Formula  System  Theory  Remark  Lower principal strain of the electrode to fit the film (positive if tensile) [%]  Higher principal strain of the electrode to fit the film (positive if tensile) [%]
(0001)-oriented wurtzite GaN between short-circuited (110)-oriented WSi2 electrodes  8 cation planes thick, tetragonal WSi2 strained to fit the film, abrupt single-domain model  r2SCAN+rVV10  not checked against measurements  5.3  6.1
shorted TaN/Hf0.5Zr0.5O2/TaN ferroelectric capacitor (Pca21 film, all layers (001)-oriented)  8 cation planes thick, ordered alloy, rock-salt TaN strained to fit the film, abrupt single-domain model, polarization counted from cubic fluorite  r2SCAN+rVV10  not checked against measurements  2.6  6.9
a shorted capacitor of polar (Pca21) Hf0.5Zr0.5O2 (001) between W-ended WN(0001) electrodes  8 cation planes thick, ordered alloy, NiAs-type WN strained to fit the film, abrupt single-domain model, polarization counted from cubic fluorite  r2SCAN+rVV10  not checked against measurements  -7.2  2.9
a shorted capacitor of tetragonal (P4mm) PbTiO3 (001) between Rh-ended RhAl(001) electrodes  17 cation planes thick, ending in TiO2, CsCl-type RhAl strained to fit the film, abrupt single-domain model  r2SCAN+rVV10  not checked against measurements  -7.8  -7.8
a shorted capacitor of tetragonal (P42/nmc) HfO2 (100) between Mo(110) electrodes  8 cation planes thick, clamped to the polar phase's lattice, pseudocubic indices, fourfold axis in the plane along the polar phase's long axis, bcc Mo strained to fit the film, abrupt single-domain model  r2SCAN+rVV10  not checked against measurements  0.3  2.1
(0001)-oriented wurtzite AlN between shorted (111)-oriented aluminum electrodes  10 cation planes thick, fcc Al strained to fit the film, abrupt single-domain model  r2SCAN+rVV10  not checked against measurements  -2.9  -2.9
hexagonal wurtzite Al0.67Sc0.33N(0001) slab between the Ti-terminated (111) surfaces of two TiN electrodes shorted together  12 cation planes thick, ordered alloy with zigzag chains of the rarer cation, rock-salt TiN strained to fit the film, abrupt single-domain model  r2SCAN+rVV10  not checked against measurements  -5.6  -5.1
short-circuited Pt(111)/Hf0.5Zr0.5O2(111)/Pt(111) capacitor with the film in the ferroelectric Pca2_1 phase  6 cation planes thick, ordered alloy, fcc Pt strained to fit the film, abrupt single-domain model, polarization counted from cubic fluorite  r2SCAN+rVV10  not checked against measurements  -3.1  -0.5